Ir1 Ti1 in No. 65 was studied in r²SCAN, where its formation energy equals -0.96 eV/atom.